Computed values

N2H4* → NH2NH* + H* on EtCp-precovered Rh(211) (1.7 EtCp/nm²), in-plane cell area 1.78 nm²; harmonic transition-state theory on r2SCAN+rVV10//rev-vdW-DF2 (remark: the same calculation in rev-vdW-DF2 missed its lab check on clean surfaces' barriers; the slab's lower magnetic state isn't used); lg(k_fwd/s⁻¹) at 200 °C: 7.9; lg(k_fwd/s⁻¹) at 300 °C: 8.8; lg(k_fwd/s⁻¹) at 400 °C: 9.5; base-10 logarithm of the per-site reverse rate constant in s⁻¹ at 300 °C and unit coverages: 3.5
reaction Si2H6* → SiH3SiH2* + H* on Si-terminated tetragonal MoSi2(112) precovered with 3.6 (Cp) per nm², in-plane cell area 1.65 nm²; harmonic transition-state theory on optB88-vdW//rev-vdW-DF2 (remark: the same calculation in rev-vdW-DF2 missed its lab check on clean surfaces' barriers; the layer rearranges into a higher form than its reference, and a lower one may exist; the search may have missed a lower arrangement of the layer); lg(k_fwd/s⁻¹) at 200 °C: -0.5; lg(k_fwd/s⁻¹) at 300 °C: 1.5; lg(k_fwd/s⁻¹) at 400 °C: 2.9; base-10 logarithm of the per-site reverse rate constant in s⁻¹ at 300 °C and unit coverages: 4.5; log10 of the probability of reaction per impinging gas molecule at 300 °C, provided the layer does not block it: -10.2
the reaction Ir(cod)* + O* → Ir(cyclo[CCH2CH2CHCHCH2CH2CH])* + OH* on Ir(100), cod: 1,5-cyclooctadiene; harmonic transition-state theory on r2SCAN+rVV10//rev-vdW-DF2 (remark: the same calculation in rev-vdW-DF2 missed its lab check on barriers); log10 of the forward rate constant in site⁻¹ s⁻¹ at 200 °C and unit coverages: 6.2; log10 of the forward rate constant in site⁻¹ s⁻¹ at 300 °C and unit coverages: 7.3; log10 of the forward rate constant in site⁻¹ s⁻¹ at 400 °C and unit coverages: 8.0; base-10 logarithm of the per-site reverse rate constant in s⁻¹ at 300 °C and unit coverages: 3.5
reaction AlH3(N(CH3)3)* → AlH3* + N(CH3)3* on Al-terminated Al3Ti(110) precovered with 10.0 Cl per nm², in-plane cell area 1.4 nm²; harmonic transition-state theory on RPBE//rev-vdW-DF2 (remark: the surface itself rearranges; an adsorbed state may be short-lived; it may split as it lands; the layer has a lower arrangement that the search missed; the barrier may be too high, as the path starts above the reactants' lowest state; the saddle has no imaginary mode on a rigid slab; the layer rearranges into a higher form than its reference, and a lower one may exist; may include a further rebuilding of the surface; may be too fast, as any rise to the separated fragments isn't counted; the reactant is unbound in this method, so this means little); lg(k_fwd/s⁻¹) at 200 °C: -5.5; lg(k_fwd/s⁻¹) at 300 °C: -2.1; lg(k_fwd/s⁻¹) at 400 °C: 0.2
surface step H2* → 2 H* over Al-terminated RuAl(100) carrying 5.6 I per nm², in-plane cell area 1.07 nm²; harmonic transition-state theory on RPBE//rev-vdW-DF2 (remark: a stray imaginary mode, so a lower structure may lie near); lg(k_fwd/s⁻¹) at 200 °C: -1.6; lg(k_fwd/s⁻¹) at 300 °C: 0.3; lg(k_fwd/s⁻¹) at 400 °C: 1.6
the reaction SiIOC(CH3)(CHC(CH3)(O))* → SiOC(CH3)(CHC(CH3)(O))* + I* on Ni/Si-terminated NiSi(010) (axes b < a < c); harmonic transition-state theory on RPBE//rev-vdW-DF2 (remark: the saddle has no imaginary mode on a rigid slab); lg(k_fwd/s⁻¹) at 200 °C: 5.0; lg(k_fwd/s⁻¹) at 300 °C: 6.4; lg(k_fwd/s⁻¹) at 400 °C: 7.4; base-10 logarithm of the per-site reverse rate constant in s⁻¹ at 300 °C and unit coverages: 4.4
reaction WH2Cp2* → WH2(Cp)* + (Cp)* on W(110); harmonic transition-state theory on r2SCAN+rVV10//rev-vdW-DF2 (remark: the same calculation in rev-vdW-DF2 missed its lab check on barriers; an adsorbate's ring lies on the surface, and has nearly left its metal; the barrier may be too low, as DFT didn't follow the whole path; the barrier may be far too high, as the path may not begin at the reactant's lowest pose; it probably has a faster way to split); lg(k_fwd/s⁻¹) at 200 °C: 8.6; lg(k_fwd/s⁻¹) at 300 °C: 9.4; lg(k_fwd/s⁻¹) at 400 °C: 9.9
reaction Al(CH3CH(CH2)CH3)2(acac)* → Al(CH3CH(CH2)CH3)2* + acac* on Al-terminated NiAl(100), acac: acetylacetonate; harmonic transition-state theory on r2SCAN+rVV10//rev-vdW-DF2 (remark: the same calculation in rev-vdW-DF2 missed its lab check on barriers; only an estimate, as no saddle converged); lg(k_fwd/s⁻¹) at 200 °C: 1.6; lg(k_fwd/s⁻¹) at 300 °C: 3.8; lg(k_fwd/s⁻¹) at 400 °C: 5.4; base-10 logarithm of the per-site reverse rate constant in s⁻¹ at 300 °C and unit coverages: 6.0; log10 γ at 300 °C, γ = reaction probability per gas-surface collision: 0.0
reaction Cu(iPr-amd)* → Cu(CH3CH(CH2)NC(CH3)NCH(CH3)CH3)* + H* on Al-terminated θ-CuAl2(001) precovered with 0.5 iPr-amd per nm², 1.83 nm² cell, iPr-amd: N,N'-diisopropylacetamidinate; harmonic transition-state theory on optB88-vdW//rev-vdW-DF2 (remark: the same calculation in rev-vdW-DF2 missed its lab check on clean surfaces' barriers; the surface itself rearranges; may be too fast, as any rise to the separated fragments isn't counted); lg(k_fwd/s⁻¹) at 200 °C: -2.1; lg(k_fwd/s⁻¹) at 300 °C: 0.3; lg(k_fwd/s⁻¹) at 400 °C: 2.1; log10 of the probability of reaction per impinging gas molecule at 300 °C, provided the layer does not block it: 0.0
TiSi2(131) surface step CH3CH2CH2CH3(ad) → CH3CH2CH2CH2(ad) + H(ad) (Strukturbericht C54, Si/Ti-terminated, cell edges a < b < c); harmonic transition-state theory on RPBE//rev-vdW-DF2 (remark: the barrier may be too low, as DFT didn't follow the whole path; the reactant is unbound in this method, so this means little); lg(k_fwd/s⁻¹) at 200 °C: 3.6; lg(k_fwd/s⁻¹) at 300 °C: 5.1; lg(k_fwd/s⁻¹) at 400 °C: 6.3
the reaction Hf(cyclo[CCHCHCHCH])CpCl* → Hf(cyclo[CCHCHCHCH])Cl* + (Cp)* on Hf/N-terminated HfN(100); harmonic transition-state theory on r2SCAN+rVV10//rev-vdW-DF2 (remark: the same calculation in rev-vdW-DF2 missed its lab check on barriers); lg(k_fwd/s⁻¹) at 200 °C: 0.9; lg(k_fwd/s⁻¹) at 300 °C: 2.9; lg(k_fwd/s⁻¹) at 400 °C: 4.4; base-10 logarithm of the per-site reverse rate constant in s⁻¹ at 300 °C and unit coverages: 3.4
splitting of surface-bound SiHCl3 into adsorbed SiCl3 and one hydrogen adatom on the silicon-terminated (112) face of tetragonal WSi2 precovered with 12.9 oxygen atoms per square nanometer, in-plane cell area 1.24 nm²; harmonic transition-state theory on r2SCAN+rVV10//rev-vdW-DF2 (remark: the same calculation in rev-vdW-DF2 missed its lab check on clean surfaces' barriers; the surface itself rearranges; may include a further rebuilding of the surface); lg(k_fwd/s⁻¹) at 200 °C: 0.1; lg(k_fwd/s⁻¹) at 300 °C: 2.3; lg(k_fwd/s⁻¹) at 400 °C: 3.9; base-10 logarithm of the per-site reverse rate constant in s⁻¹ at 300 °C and unit coverages: -1.5; log10 of the probability of reaction per impinging gas molecule at 300 °C, provided the layer does not block it: -9.4
HfSi(210) surface reaction SiCl2F* → SiCl2* + F* (Si-terminated slab, cell edges b < c < a); harmonic transition-state theory on RPBE//rev-vdW-DF2; lg(k_fwd/s⁻¹) at 200 °C: 7.9; lg(k_fwd/s⁻¹) at 300 °C: 8.8; lg(k_fwd/s⁻¹) at 400 °C: 9.4; base-10 logarithm of the per-site reverse rate constant in s⁻¹ at 300 °C and unit coverages: 8.3
reaction Mo(C6H6)2* + O* → Mo(C6H6)* + cyclo[CH(O)CHCHCHCHCH]* on Mo(111); harmonic transition-state theory on rev-vdW-DF2 (remark: this method missed its lab check on barriers; the path may rise further; only an estimate, as no saddle converged); log10 of the forward rate constant in site⁻¹ s⁻¹ at 200 °C and unit coverages: 3.9; log10 of the forward rate constant in site⁻¹ s⁻¹ at 300 °C and unit coverages: 5.3; log10 of the forward rate constant in site⁻¹ s⁻¹ at 400 °C and unit coverages: 6.3; base-10 logarithm of the per-site reverse rate constant in s⁻¹ at 300 °C and unit coverages: -20.3
the reaction Ru(hfac)2(CO)2* → Ru(hfac)2(CO)* + CO* on Ru(0001) precovered with 0.6 hfac per nm², 1.59 nm² cell, hfac: hexafluoroacetylacetonate; harmonic transition-state theory on optB88-vdW//rev-vdW-DF2 (remark: the same calculation in rev-vdW-DF2 missed its lab check on clean surfaces' barriers; an adsorbed state may be short-lived; may be too fast, as any rise to the separated fragments isn't counted); lg(k_fwd/s⁻¹) at 200 °C: 10.6; lg(k_fwd/s⁻¹) at 300 °C: 11.2; lg(k_fwd/s⁻¹) at 400 °C: 11.6
I abstraction from adsorbed Al(CH3CH(CH2)CH3)2I, yielding Al(CH3CH(CH2)CH3)2* + I*, on the Al-terminated (110) surface of D023 ZrAl3; harmonic transition-state theory on r2SCAN+rVV10//rev-vdW-DF2 (remark: the same calculation in rev-vdW-DF2 missed its lab check on barriers); lg(k_fwd/s⁻¹) at 200 °C: 6.9; lg(k_fwd/s⁻¹) at 300 °C: 8.1; lg(k_fwd/s⁻¹) at 400 °C: 8.9; base-10 logarithm of the per-site reverse rate constant in s⁻¹ at 300 °C and unit coverages: 4.5; log10 γ at 300 °C, γ = reaction probability per gas-surface collision: 0.0